Computed values

At the r2SCAN+rVV10 level, a surface O atom (bonded to 3 Al, and to Ga of the adsorbate; 0.5 Å below the adsorbate-free surface's top heavy atom) beside reacted GaMe3 (split into C2H6Ga (on O) and CH3 (on Al)) on clean amorphous Al2O3 (coverage 0.90 per nm²) (remark: one small patch, and a learned potential made the glass; other products may be lower) shows a smallest bonded O–Al distance of 1.82 Å, a longest O–Al bond length of 1.96 Å and a bond length between surface O and adsorbate Ga of 2.23 Å.